Calculated properties

Formula, Symmetry, Case, Functional, Remark, Result, experiment
rhombohedral Rb3RhF6, "R-3, #148", -, DFT-PBEsol, -, static k value 6.2, -
monoclinic VP4, "C2/c, #15", -0.8% biaxial strain in the (100) plane, DFT (LDA), -, computed bandgap energy 0.00 eV, -
tetragonal Cu3BiS4, "I-42m, #121", -, DFT (r2SCAN), -, heat of formation -0.31 eV atom⁻¹, -
orthorhombic La2SSe2, "Immm, #71", -, hybrid DFT (HSE06), -, computed minimum direct band gap 2.387 eV, -
rhombohedral TiSiC2, "R3m, #160", -1% biaxial strain in the (0001) plane, DFT (r2SCAN), -, "minimum optical phonon frequency ω_min at the Γ point (imaginary modes negative) 66.15 cm-1; orientationally averaged electronic relative permittivity εr,∞ 12.15; orientationally averaged refractive index in the long-wavelength limit 3.486", -
Hf3N4, R-3m, -, hybrid DFT (HSE06), -, computed minimum direct band gap 2.576 eV, "Hf3N4 (cubic Th3P4 type, I-43d): band gap 1.8 eV (nearly direct; spectroscopy combined with theory, soft X-ray spectroscopy)"
monoclinic Al4N3P, "Cm, #8", -, MS2, doubtful: it includes the strain energy of another functional's geometry, heat of formation -1.05 eV atom⁻¹, -
tetragonal NbCoGa2, "P4/mmm, #123", -1% uniaxial strain along [100], DFT-PBEsol, -, atomic volume 13.7 Å^3/atom, -